First-principles data

[r2SCAN meta-GGA] CdInGaSe4 (I-4), Ga-site Zn, 1 out of 5 (remark: doubtful: it includes the strain energy of another functional's geometry): substitution energy = 1.2 eV
[GGA-PBE] SiO2 (P1), Si-site Ag (site 4 of 4), 1 out of 8: substitution energy = 11.6 eV
[SevenNet-0 (machine-learned potential)] InAlO3 (R3c), Zn substituting for In, 1 in 8: substitution energy = 1.2 eV
[PBE+D3(BJ)] HfTeSe (P3m1), Se-site Cl, 1 out of 9: substitution energy = -0.3 eV
[GGA-PBE] HfZr2TiO8 (P-42m), Zr-site vanadium, 1 out of 4 (remark: doubtful: it includes the strain energy of another functional's geometry): substitution energy = 4.0 eV
[MACE-MPA-0 (machine-learned potential)] TiSiC2 (P3m1), P substituting for C (site 6 of 6), 1 in 24: substitution energy = 0.3 eV
[DFT-LDA] GaAl2P3 (P3m1), Ga-site Zn, 1 out of 4: substitution energy = 1.1 eV
[GGA-PBE] Ta2O5 (Cmmm), O-site Cl (site 3 of 3), 1 out of 20: substitution energy = 3.5 eV
[PET-OMat-S+D3(BJ) (machine-learned potential)] RbKAs2F12 (P-1), As-site Sb, 1 out of 4: substitution energy = -1.2 eV
[GGA-PBEsol] Ga5Al2Sb7 (Imm2), Ga-site Si (site 1 of 3), 1 out of 10 (remark: doubtful): substitution energy = 1.2 eV
[PET-OMat-S (machine-learned potential)] TaWSe4 (P-6m2), W-site Nb, 1 out of 4 (remark: doubtful: it includes the strain energy of another functional's geometry): substitution energy = -1.2 eV
[GGA-PBEsol] SrAlSi (P-6m2), Bi substituting for Si, 1 in 8: substitution energy = 0.6 eV
[GGA-PBE] Sr2TiRuO6 (P4/mmm), Sr-site Sc, 1 out of 8: substitution energy = 1.2 eV
[r2SCAN meta-GGA] 6R-CaSi2 (R-3m), Si-site As (site 1 of 2), 1 out of 16 (remark: doubtful: it includes the strain energy of another functional's geometry): substitution energy = 0.2 eV
[PBE+D3(BJ)] Hf2Sn2Se3S5 (P1), As substituting for S (site 1 of 5), 1 in 10: substitution energy = 2.7 eV
[DFT-LDA] AlBN2 (P3m1), Al-site Mg, 1 out of 9 (remark: doubtful: it includes the strain energy of another functional's geometry): substitution energy = 3.6 eV
[vdW-DF-C09] zinc-blende InN, N-site Ge, 1 out of 16 (remark: doubtful: it includes the strain energy of another functional's geometry): substitution energy = 2.9 eV
[GGA-PBE] Bi3SbSe3Te3, Se-site Br (next to 3 Bi) in a sheet, 1 out of 6: substitution energy = 0.0 eV
[GGA-PBE] HfZr4N5 (C2/m), C substituting for N (site 2 of 3), 1 in 15 (remark: doubtful: it includes the strain energy of another functional's geometry): substitution energy = 1.7 eV
[DFT-LDA] Ga4AlAs5 (R3m), Cd substituting for Ga (site 4 of 4), 1 in 16 (remark: doubtful: it includes the strain energy of another functional's geometry): substitution energy = 1.2 eV
[r²SCAN+rVV10] alpha-AgGaO2 (R-3m), O-site N, 1 out of 14 (remark: doubtful: it includes the strain energy of another functional's geometry): substitution energy = 4.5 eV
[GGA-PBE] Ga3Al2As4Sb (Cm), As-site C (site 2 of 4), 1 out of 12 (remark: doubtful: it includes the strain energy of another functional's geometry): substitution energy = 2.5 eV
[SCAN] Hf2Zr2CN3 (R3m), N-site S (next to 3 Hf and 3 Zr), 1 out of 12 (remark: doubtful: it includes the strain energy of another functional's geometry): substitution energy = 2.6 eV
[r²SCAN+rVV10] Pb2HfTiO6 (P4mm), Pb-site Sb, 1 out of 8 (remark: doubtful: it includes the strain energy of another functional's geometry): substitution energy = 2.1 eV